We ran r2SCAN shifted to the HSE06 gap + spin-orbit coupling on Tl2KI3 (Immm) and found that its refractive index at 589 nm (along a) is 2.35, its refractive index at 589 nm (along b) is 2.45 and its refractive index at 589 nm (along c) is 2.35.

We ran r2SCAN shifted to the HSE06 gap on Ra2NdCu2NbO8 (P4/mmm) and found that its refractive index at 589 nm (across c) is 2.60 and its refractive index at 589 nm (along c) is 2.15.

When Al2MnI8 (C2/m) is calculated with r2SCAN+U+rVV10 shifted to the HSE06 gap, the refractive index at 589 nm (along b) is 2.06, the refractive index at 589 nm (at 18° from a) is 2.12 and the refractive index at 589 nm (at 16° from c) is 2.14.

We ran r2SCAN+U shifted to the HSE06 gap on AlTi2VO6 (P1) and found that its refractive index at 589 nm (nearly perpendicular to the ab plane) is 2.30, its refractive index at 589 nm (at 22° from b) is 3.20 and its refractive index at 589 nm (at 9° from a) is 3.97.

When GaBiO3 (P4mm) is calculated with r2SCAN shifted to the HSE06 gap, the refractive index at 589 nm (across c) is 2.40 and the refractive index at 589 nm (along c) is 2.22.

When In4HgBr4 (C2/m) is calculated with r2SCAN+rVV10 shifted to the HSE06 gap, the refractive index at 589 nm (along b) is 2.73, the refractive index at 589 nm (at 10° from a) is 3.71 and the refractive index at 589 nm (nearly perpendicular to the ab plane) is 4.33.

We ran r2SCAN+U shifted to the HSE06 gap on Ni17O32As6 (P2/m) and found that its refractive index at 589 nm (at 9° from a) is 2.01, its refractive index at 589 nm (along b) is 2.03 and its refractive index at 589 nm (nearly perpendicular to the ab plane) is 2.03.

We ran r2SCAN shifted to the HSE06 gap + spin-orbit coupling on BiCa4AsBr2 (P2/m) and found that its refractive index at 589 nm (along b) is 2.77, its refractive index at 589 nm (nearly perpendicular to the bc plane) is 2.78 and its refractive index at 589 nm (at 4° from c) is 3.06.

We ran r2SCAN shifted to the HSE06 gap on SnZnCaO4 (Imma) and found that its refractive index at 589 nm (along a) is 1.87, its refractive index at 589 nm (along b) is 1.90 and its refractive index at 589 nm (along c) is 1.89.

We ran r2SCAN shifted to the HSE06 gap on PuMgLi2Se4 (P2/m) and found that its refractive index at 589 nm (at 47° from c) is 2.64, its refractive index at 589 nm (at 28° from a) is 2.88 and its refractive index at 589 nm (along b) is 2.97.

We ran r2SCAN+rVV10 shifted to the HSE06 gap on C22H18O8Zn (C2) and found that its refractive index at 589 nm (along c) is 1.81, its refractive index at 589 nm (perpendicular to the bc plane) is 1.95 and its refractive index at 589 nm (along b) is 2.01.

We ran r2SCAN shifted to the HSE06 gap on K2TlPu3O12 (R-3m) and found that its refractive index at 589 nm (across c) is 2.71 and its refractive index at 589 nm (along c) is 2.24.